DFT results

Within harmonic transition-state theory on r2SCAN+rVV10//rev-vdW-DF2, the reaction Ru(CH3CH)Cp(CO)2* → RuCp(CO)2* + CH3CH* on Ru(10-11) (remark: the same calculation in rev-vdW-DF2 missed its lab check on barriers; a lower path, on which other bonds change too, may exist) is found to have a common logarithm of the rate constant of the back reaction in s⁻¹ per site, at 300 °C and unit coverages of 5.3. the conversion of one adsorbed H2O2 to 2 adsorbed OH species on the molybdenum (110) surface precovered by CH2CHCHCH2 at an areal density of 1.8 per nm² (surface cell area 1.12 nm²) was studied in harmonic transition-state theory on optB88-vdW//rev-vdW-DF2 (remark: the same calculation in rev-vdW-DF2 missed its lab check on clean surfaces' barriers; the layer has a lower arrangement that the search missed; a lower path, on which other bonds change too, may exist; no saddle, as the path falls straight to the products; may be too fast, as any rise to the separated fragments isn't counted; a reactant or product has no intact minimum), where its common logarithm of the rate constant of the back reaction in s⁻¹ per site, at 300 °C and unit coverages equals -31.5. the reaction Si3H8* → SiH3SiH2* + SiH3* on Ni/Si-terminated NiSi(111) precovered with 1.9 acac per nm² (1.54 nm² cell, acac: acetylacetonate) was studied in harmonic transition-state theory on optB88-vdW//rev-vdW-DF2 (remark: the same calculation in rev-vdW-DF2 missed its lab check on clean surfaces' barriers; the surface itself rearranges; only an estimate, as no saddle converged), where its common logarithm of the rate constant of the back reaction in s⁻¹ per site, at 300 °C and unit coverages equals -7.8 and its log10(sr) at 300 °C, with sr the reactive sticking coefficient without blocking by the layer equals -10.3.